First-principles data

Ca4As2S (I-42d) was studied in derived from diffusion Monte Carlo on cohesion (with LDA's fixed nodes) and from the RPA on formation and cohesion (on r2SCAN's orbitals), where its shortfall of the RPA's cohesive energy equals 0.19 eV per atom.